hybrid DFT (HSE06) predicts that platinum atom replacing sulfur in a free-standing 1T-SnS<sub>2</sub> monolayer (remark: a hybrid suits the metal reservoir poorly; a lower bound, as the guest's own compounds aren't counted; not checked against measurements) has a ΔE<sub>f</sub>, neutral charge state, Sn-rich, Pt supplied by fcc Pt of 0.88 eV and a ΔE<sub>f</sub>, neutral charge state, S-rich, Pt supplied by fcc Pt of 1.56 eV.

r²SCAN+rVV10 predicts that the band of the Si-Cl stretch of Cl bonded to Si (4 modes per cell) on (2×1)-reconstructed Si<sub>0.5</sub>Ge<sub>0.5</sub>(100) surface with each dimer atom capped by a single Cl (simulation cell of 1.2 nm²) (remark: one random arrangement of the alloy) has a d<sub>avg</sub> of the bonds involved in the stretching mode of 2.044 angstrom and an axial component of the bond's Cartesian interatomic force constant of 15.8 eV/Å².

rev-vdW-DF2 gives the elementary step CH<sub>3</sub>CH(CH<sub>3</sub>)OH* → CH<sub>3</sub>C(CH<sub>3</sub>)OH* + H* on N(CH<sub>3</sub>)<sub>2</sub>-covered Mo(110) with 4.5 preadsorbed N(CH<sub>3</sub>)<sub>2</sub> per nm² (A = 1.12 nm²) (remark: the layer rearranges into a higher form than its reference, and a lower one may exist) a d<sub>TS</sub>(C-H), breaking bond of 1.65 angstrom, an imaginary frequency of the transition state (magnitude, rigid slab) of 983 cm^-1, a net atomic Bader charges summed over the adsorbate in the transition state of -0.42 e and a ZPVE correction to the forward barrier height of -0.19 eV.

PBEsol on HSE06 geometries gives a substitutional Ag impurity at the Si site in 4H-silicon carbide (4H, q=+1, S=1, Si (h), ≈C1 symmetry) a total silver spin population of 0.30 electrons, a total carbon spin population of 1.51 electrons and a total silicon spin population of 0.19 electrons.

r²SCAN molecular dynamics predicts that one impact of a neutral 25 eV Ar atom on GaN(0001) with θ(Cl) = 3/4 ML, 1 ML being one per top Ga (perpendicular incidence, path 1.42 Å from Cl lying 1.8 Å above the top and 0.16 Å from Ga lying 0.1 Å below the top, slab temperature 0 K) (remark: one trajectory, not a mean) has a final kinetic energy E<sub>k</sub> of the atoms left behind after a 458 fs simulation of 6.52 eV, an increase in potential energy at the end of the 458 fs run of 8.82 eV and an energy extracted by the damping forces emulating the rest of the solid over the whole 458 fs run of 6.54 eV.

HSE06 (partly with r²SCAN force constants) + T-matrix and Boltzmann transport gives a substitutional Ta impurity at the Al site in α-aluminum oxide (neutral defect with 2 unpaired electrons, concentration 1 × 10²⁰ cm⁻³) (remark: the same calculation in r2SCAN missed its lab check; leaves out scattering by the defect's spin or reorientation; the force constants are rough) an average defect scattering rate of 2 THz phonons from the force-constant difference alone of 1.2 ns⁻¹, an average defect scattering rate of 3 THz phonons from the force-constant difference alone of 6.9 ns⁻¹, an average defect scattering rate of 4 THz phonons from the force-constant difference alone of 25 ns⁻¹, an average defect scattering rate of 6 THz phonons from the force-constant difference alone of 100 ns⁻¹, an average defect scattering rate of 8 THz phonons from the force-constant difference alone of 120 ns⁻¹ and an average defect scattering rate of 12 THz phonons from the force-constant difference alone of 140 ns⁻¹.

G0W0@ωB97X-D3(BJ)//ωB97X-D3(BJ) predicts that gaseous CCl2 (name: dichloromethylene) has a binding energy of occupied level 1, counted from the highest, with levels of like energy grouped of 10.1 eV, a binding energy of occupied level 2, counted from the highest, with levels of like energy grouped of 12.2 eV, a binding energy of occupied level 3, counted from the highest, with levels of like energy grouped of 12.7 eV, a binding energy of occupied level 4, counted from the highest, with levels of like energy grouped of 14.6 eV, a binding energy of occupied level 5, counted from the highest, with levels of like energy grouped of 16.1 eV and a binding energy of occupied level 6, counted from the highest, with levels of like energy grouped of 19.9 eV.

binary-encounter-Bethe (BEB) theory on G0W0 levels//ωB97X-D3(BJ) predicts that gaseous SiF2(NEt2) (name: (diethylamido)difluorosilicon) (remark: not checked against measurements) has a total EI cross section (10 eV) of 0.187 Å², a total EI cross section (12 eV) of 0.603 Å², a total EI cross section (15 eV) of 1.79 Å², a total EI cross section (20 eV) of 5.41 Å², a total EI cross section (30 eV) of 11.4 Å² and a total EI cross section (50 eV) of 16.7 Å².

DFT-LDA predicts that tetragonal P42/nmc HfO<sub>2</sub> with Lu substituting 6.25% of the cation sites and charge-compensating vacancies on 1.56% of the O sites (lattice-matched to the polar phase's (001) plane under +2% biaxial strain, own minimum-energy orientation, cation disorder from a single Hf<sub>30</sub>Lu<sub>2</sub>O<sub>63</sub> SQS) (remark: not checked against measurements; the tetragonal cell is distorted, and is tetragonal only on average) has a pseudocubic short-axis length of 5.019 angstrom, a pseudocubic lattice parameter b<sub>pc</sub>, with a<sub>pc</sub> ≤ b<sub>pc</sub> ≤ c<sub>pc</sub> of 5.087 angstrom and a longest pseudocubic lattice parameter of 5.292 angstrom.

r²SCAN on r²SCAN+rVV10 geometries predicts that a free-standing (011) slab of polar orthorhombic (Pca21) ZrO<sub>2</sub> with 8 cation layers (c as the polar axis, uptake of 3 HCl per surface in a 38 Å² cell) (remark: not checked against measurements; includes the effect of the field from its faces' net charge; it may have no barrier to the lower form; only metastable) has a surface excess energy per unit area relative to the parent crystal and gaseous HCl at 0 K, averaged over both sides of -0.093 J/m^2 and an excess energy over the bulk monoclinic (P21/c) polymorph and free HCl molecules at 0 K of 22.6 meV per cation.

DFT (r2SCAN) predicts that O substituting for N near the interface of Al<sub>2</sub>O<sub>3</sub> on GaN(0001) (d = 0.9 Å into GaN, interface 1: Ga-polar GaN(0001)/Al<sub>2</sub>O<sub>3</sub>) (remark: one site in one model; one charge is only metastable; the same calculation in HSE06 missed its lab check) has a defect transition level (+1/0) above E<sub>V</sub> of GaN of 3.08 eV and a defect transition level (+1/-1) above E<sub>V</sub> of GaN of 2.63 eV.

r²SCAN molecular dynamics predicts that one impact of a neutral 25 eV He atom on bare (100) face of W (normal impact, in-plane distance from the aim point 1.63 Å for outermost-layer W and 1.06 Å for W at depth 1.5 Å, sample at 0 K, depths referenced to the topmost host atom, negative outward) (remark: one trajectory, not a mean) has a PE gain (t = 379.9 fs) of 11.46 eV.

r²SCAN+rVV10 predicts that the reaction Si-H + HCl → Si-Cl + H2 of one molecule with one Si-H bond in hydrogenated amorphous silicon, with 10% H (modelled as H12Si108) (mean over 3 typical bonds) (remark: this method missed its lab check on reaction energies; a learned potential made the glass; some cells of the glass have a lower form) has a final-state energy relative to the free reactant molecule and pristine glass (by-product in the gas phase, negative if exoergic) of -0.30 eV.

ωB97X-D3(BJ) predicts that gaseous RhH(CH3O)(EtCp) has a molecular dipole moment of 3.34 D.

r²SCAN+rVV10 predicts that the reaction N-H* + Sn(iPr)(NMe2)3 → N-Sn(iPr)(NMe2)2* + HNMe2 (first ligand exchange) on β-Si<sub>3</sub>N<sub>4</sub>(0001) slab with 6.0 NH<sub>2</sub> and 6.0 NH surface sites per nm² (simulation cell of area 1.50 nm²) has a highest occupied level of the slab relative to the vacuum level before the reaction of -4.24 eV, a pre-reaction slab LUMO (vs. vacuum) of -0.54 eV, an outward dipole change Δμ per cell (TS − initial surface) of -0.25 e Å and a net charge on the reacting H atom from Hirshfeld population analysis of the transition state of 0.06 e.

hybrid DFT (HSE06) gives an interstitial H atom near the interface of a Si<sub>3</sub>N<sub>4</sub> layer on Si(001) (within amorphous Si<sub>3</sub>N<sub>4</sub>, 1.5 Å off interface 2, attached to 1 N in charge state q = +1, to 1 Si in charge state q = -1) (remark: one site in one model; a metastable level; the H stays a proton, with its electrons on the stack's own atoms; its depth differs with its charge; this method missed its lab check; includes rebonding) a 1D configuration coordinate offset ΔQ, charge states 0/-1 of 8.4 amu^½ Å.

r²SCAN+rVV10 gives one Ar atom in Ga<sub>2</sub>O<sub>3</sub> (amorphous) (at the saddle point of the hop through one cell's limiting aperture, centered 1.81 Å from the closest atom of the undeformed glass, nearest contact Ar–O 2.50 Å) (remark: a learned potential made the glass; bonds of the glass change; what the saddle joins is unconfirmed; a lower path may be missing; the top is approximate, as no saddle converged) a harmonic wavenumber ν̃ of the highest-frequency guest mode in a rigid glass matrix of 270 cm^-1 and a harmonic vibrational frequency of the guest's 2nd highest mode with the glass atoms frozen of 250 cm^-1.

DD-r²SCAN gives Be on Al's site next to Y on Al's site in wurtzite AlN (P63mc) (in its lowest form at each charge) (remark: not checked against measurements) a minimum eigenvalue of the elastic dipole tensor P(q = -1), electron chemical potential at the VBM (positive for a defect that expands the host) of 0.9 eV, a P<sub>2</sub> (principal elastic dipole components ordered P<sub>1</sub> ≤ P<sub>2</sub> ≤ P<sub>3</sub>, positive = expansive), q = -1, E<sub>F</sub> = E<sub>VBM</sub> of 17.9 eV and a maximum principal elastic dipole, charge -1, E<sub>F</sub> − E<sub>VBM</sub> = 0 (positive for expansion) of 20.0 eV.

LAK on r²SCAN geometries gives an O atom (bonded to 2 In and 2 Zn; 3.37 Å from the defect) at an O vacancy holding two H (charge 0; as two H on metals; the missing O was bonded to 4 In; nearest metals In at 2.2 Å, In at 2.3 Å, In at 2.4 Å, In at 2.8 Å and Zn at 3.0 Å) in amorphous InGaZnO_x (In/Ga/Zn molar ratio 2/1/3) (remark: such values missed their lab check; a learned potential made the glass; the sign means little, as η is near 1) a C_Q (e²qQ/h) of ¹⁷O of 1.54 MHz.

rev-vdW-DF2 predicts that SiH<sub>2</sub>Cl<sub>2</sub>(ads) → SiHCl<sub>2</sub>(ads) + H(ads) on Si-terminated Mo<sub>3</sub>Si(110), CO-precovered at 3.0 nm⁻² (A = 1.35 nm²) (remark: this method missed its lab check on clean surfaces' barriers; an adsorbed state may be short-lived; it may split as it lands; the top lies below the separated reactants or products) has an activation energy from the adsorbed reactant of 0.12 eV.

DFT (r2SCAN) gives O vacancy close to the Ge(001)/GeO<sub>2</sub> interface (1.9 Å into the amorphous GeO2 from interface 1, total charge 0, reaction: Ge-Ge + HF → Ge-F + H-Ge) (remark: one path at one site in one model; an end point may not be fully relaxed; not checked against measurements) a ΔE‡ (forward) of 1.77 eV.

r²SCAN+rVV10 predicts that adsorbed MoCl<sub>5</sub> on fluorinated monoclinic-phase HfO<sub>2</sub>(001) with a bridging F density of 7.6 nm⁻² (associative (non-dissociative) adsorption at 0.95 nm⁻²) (remark: one of several forms of this termination; the surface is metastable, as it has a lower form) has a q<sub>ads</sub> (Bader, net) of -0.12 e, a vacuum level shift upon adsorption of 0.25 eV and a magnitude of the net Hirshfeld spin moment on the adsorbate of 0.95 Bohr magnetons.

RPBE//r²SCAN+rVV10 predicts that the reaction C2H2(g) → C2H2* (addition to dangling bonds; one C atom bonds to each site) at two top atoms that face each other across a trough (bare Si and bare Si) on H-terminated Si(110) except at the reaction site (surface supercell of 1.25 nm²) (remark: r2SCAN+rVV10 missed its lab check on barriers) has a ΔE<sub>TS</sub> with reactants at infinite separation as reference of 0.21 eV and an activation energy of the reverse reaction of 2.49 eV.

HSE06 on r²SCAN geometries predicts that an O atom (bonded to 2 Ga and 1 Zn; 2.76 Å from the defect) at an O vacancy holding one H (charge -1; as H on metal; the missing O was bonded to 2 In, 1 Ga and 1 Zn; nearest metals In at 1.7 Å, Ga at 2.0 Å, In at 2.4 Å, Zn at 2.7 Å and Zn at 3.4 Å) in low-density amorphous InGaZnO<sub>4</sub> (4.75 g/cm³) (remark: such values missed their lab check; a learned potential made the glass; it may ionize in a larger cell; metals trap two of the electrons, and in HSE06 such forms are almost never as stable as charge +1) has a C_Q (e²qQ/h) of ¹⁷O of 5.28 MHz.